Calculated properties

[HSE06] PdNiGe (P31m), Sn substituting for Ge (next to 6 Ni and 3 Pd), 1 in 9: mean density of states in a window of roughly ±0.4 eV centred on EF = 0.212 states/eV per atom